Computed values

With PBE, we obtain for BaSrTiPbO6 (Pmm2) (remark: doubtful: the cell and its end members may not have kept one structure) an energy of mixing from Ba2TiPbO6 and Sr2TiPbO6 in the P4mm structure of 3.183 meV/atom.